Computed values

transition-state theory on HSE06-D3(BJ)//r2SCAN+rVV10 run on methylated amorphous SiO2 (a model of SiOCH), with 2.8 Si-CH3 and 1.4 OH per nm², reaction O-H* + Ru(EtCp)(dmpd) → O-Ru(EtCp)* + Hdmpd (Ru(EtCp)(dmpd) = (2,4-dimethylpentadienyl)(ethylcyclopentadienyl)ruthenium) at a full inhibitor layer of butylphosphonic acid (bound by BuPO3H2 + OH* → PC4H10O3* + H2O; 0.7 per nm²), 1.45 nm² cell, gas at 10 Pa (remark: not checked against measurements; from a constrained structure, not a true saddle; one patch of a glass that a learned potential made; the slab may have a lower form; the top may be a constrained point on the way into the layer; with estimated vibrations) finished: base-10 logarithm of the unimolecular rate constant from the adsorbed state in s⁻¹ at 250 °C = -8.1